Simulation summary

Within r²SCAN, a Zn atom (bonded to 4 O; 3.46 Å from the defect) at an O vacancy (charge 0; the missing O was bonded to 1 Ga and 3 Zn; nearest metals Zn at 1.4 Å, Zn at 1.8 Å, Zn at 1.9 Å, Ga at 3.0 Å and Zn at 3.4 Å) in a-GaZnO (Ga:Zn = 1:5) (remark: such values missed their lab check; a learned potential made the glass; includes a lasting rearrangement of the glass) is found to have a ⁶⁷Zn NMR quadrupolar coupling parameter C_Q of 20.8 MHz and an electric-field-gradient (EFG) asymmetry η of 0.79.

Within HSE06 on r2SCAN geometries, a Zn atom (bonded to 4 O; 3.72 Å from the defect) at an O vacancy holding one H (charge +1; as H on metal; the missing O was bonded to 1 Ga and 3 Zn; nearest metals Ga at 1.9 Å, Zn at 2.1 Å, Zn at 2.7 Å, Ga at 2.8 Å and Zn at 3.1 Å) in a-GaZnO (Ga:Zn = 1:1) (remark: such values missed their lab check; a learned potential made the glass) is found to have a ⁶⁷Zn NMR quadrupolar coupling parameter C_Q of -15.9 MHz.

A Zn atom (with a share of the trapped electrons; neighbours O at 1.93 and 2.00 Å; nearest metal Zn at 2.55 Å; 1.6 Å from the defect) at an O vacancy holding one H (charge -1; as H on metal; the missing O was bonded to 4 Zn; nearest metals Zn at 1.6 Å, Zn at 1.6 Å, Zn at 1.8 Å, Zn at 2.1 Å and Zn at 3.3 Å) in amorphous In-Zn oxide (In:Zn = 1:2) was studied in r²SCAN (remark: such values missed their lab check; a learned potential made the glass; it may ionize in a larger cell; metals trap two of the electrons, and in HSE06 such forms are almost never as stable as charge +1), where its ⁶⁷Zn NMR quadrupolar coupling parameter C_Q equals 36.7 MHz and its electric-field-gradient (EFG) asymmetry η equals 0.31.

A Zn atom (bonded to 4 O; 1.92 Å from the defect) at an O vacancy (charge +2; the missing O was bonded to 4 Zn; nearest metals Zn at 1.9 Å, Zn at 2.2 Å, Zn at 2.5 Å, Zn at 2.5 Å and Zn at 3.3 Å) in amorphous In-Zn oxide (In:Zn = 1:5) was studied in LAK on r2SCAN geometries (remark: such values missed their lab check; a learned potential made the glass), where its ⁶⁷Zn NMR quadrupolar coupling parameter C_Q equals -17.6 MHz.

A Zn atom (bonded to 4 O; to 5 O without the defect; 2.81 Å from the defect) at interstitial H (charge +1; as a hydroxyl; nearest metals Ga at 2.4 Å, Ga at 2.5 Å, Zn at 2.8 Å, In at 3.4 Å and Zn at 3.5 Å) in a-In–Ga–Zn–O with cation ratio In:Ga:Zn = 1:3:6 was studied in r²SCAN (remark: such values missed their lab check; a learned potential made the glass), where its ⁶⁷Zn NMR quadrupolar coupling parameter C_Q equals -26.8 MHz and its electric-field-gradient (EFG) asymmetry η equals 0.88.